First-principles data

[LDA] B1 Ca1 Cu1 Pt3 (P6/mmm): calculated band gap = 0.00 eV
[HSE] Ba2 Mg2 O1 Sb2 (I4/mmm): calculated band gap = 0.52 eV
[r²SCAN-L] Br4 Cs1 In1 K2 (I4/mmm), under an applied pressure of 4 GPa: calculated band gap = 2.26 eV
[HSE] MgCdZn4Se6 (P3m1), -1.5% uniaxial strain along [1-100]: calculated band gap = 1.94 eV
[evGW0@r²SCAN] Cr1 Cs1 O6 S1 (P312), using the CsMoSO₆ cell parameters: calculated band gap = 2.04 eV
[HSE] C1 Si5 (R32), (0001) biaxial strain, ε = +0.5%: calculated band gap = 0.77 eV
[HSE] ordered CsSrP₀.₅As₀.₅ (P4mm), (001) biaxial strain, ε = -0.75%: calculated band gap = 1.79 eV
[GGA-PBEsol] O1 Sc2 Ti1 (P6₃/mmc), (0001) biaxial strain, ε = +1%: calculated band gap = 0.00 eV
[GGA-PBEsol] ordered Hf₀.₅Zr₀.₅TaN₂ (R3m), using the HfZrV₂N₄ cell parameters: calculated band gap = 0.00 eV
[PBEsol+DMFT] Pd3 Te2 (Cmcm): calculated band gap = 0.00 eV
[r²SCAN] L12 Ni₃Si, (110) biaxial strain, ε = +1%: calculated band gap = 0.00 eV; vs experimental value: unstrained Ni3Si (Pm-3m): band gap 0 eV (metallic, no gap)
[PBEsol+SOC] O2 V1 (Pbcn): calculated band gap = 0.00 eV; vs experimental value: O2 V1 (phase not stated): band gap 0.67 eV (semiconducting state, below transition)
[mBEEF] Hg3Zn5S6Te2 (P3m1): calculated band gap = 0.21 eV
[HSE] Ag1 Pt2 S4 (P2/m): calculated band gap = 1.08 eV
[v2-sregTM] Ca1 O2 (I4/mmm), under an applied pressure of 8 GPa: calculated band gap = 2.98 eV
[HSE] Mo4NiGaS8 (F-43m): calculated band gap = 0.00 eV
[HSE] Ni2 P4 Pd2 Ti3 (Pm), using the Zr₃Pd₂Ni₂P₄ cell parameters: calculated band gap = 0.00 eV
[PBE0] Ag2 Li2 S4 Ti1 (I4̄2m), uniaxially strained by -2% along [001]: calculated band gap = 3.59 eV
[TPSS] ordered Cd₀.₅Hg₀.₅S₀.₅Se₀.₅ (P3m1), (0001) biaxial strain, ε = -2.4%: calculated band gap = 0.00 eV
[HSE12s] Ba2PdAg3Ga4 (P-4m2): calculated band gap = 0.00 eV
[HSE] B2 VRu (Pm-3m), at 4 GPa: calculated band gap = 0.00 eV; vs experimental value: VRu (CsCl type, Pm-3m) at ambient pressure: band gap 0 eV (a metal, no gap)
[LAK] Hg1 Se1 Sn1 Te1 (P6₃mc): calculated band gap = 0.47 eV
[r²SCAN] Au1 Zr3 (P4/mmm): calculated band gap = 0.00 eV; vs experimental value: Au1 Zr3 (Pm-3n): band gap 0 eV (a metal, no gap)
[r²SCAN] ordered Cd₀.₅Mg₀.₃₇₅Zn₀.₁₂₅S₀.₂₅Te₀.₇₅ (Cm), +4.5% shear, axes [010] and [100]: calculated band gap = 1.44 eV
[HSE] Hf2Ti2IrCu (P4/mmm), -3.6% biaxial strain in the (001) plane: calculated band gap = 0.00 eV
[QSGW] SrSnSb2O8 (C2/m): calculated band gap = 4.99 eV
[DD-RSH-CAM] Mg2 O7 Sr1 Ti2 (P1): calculated band gap = 5.12 eV
[HSE12] Mg2Hg2SSe3 (P3m1), on the lattice of Mg2Cd2SSe3: calculated band gap = 1.30 eV
[GGA-PBEsol] In5 Pd1 Y3 (P6̄2m), +1.5% [11̄00] uniaxial strain, lateral dimensions fixed: calculated band gap = 0.00 eV
[HSE] ordered Sn₁.₅Si₁.₅C₄ (R3m): calculated band gap = 0.00 eV
[evGW0@r²SCAN] ordered In₀.₁₂₅Ga₀.₈₇₅Te₀.₃₇₅Se₀.₆₂₅ (P3m1), (0001) biaxial strain, ε = +3%: calculated band gap = 0.79 eV
[HSE] Al3B2As4Sb (Cm): calculated band gap = 1.44 eV